According to GGA-PBE, ordered In0.75Al0.25N (space group C2/m) (+2% [010] uniaxial strain) has a strain energy of 3.745 meV/atom and a uniaxial normal stress (compression negative) of 5.093 GPa.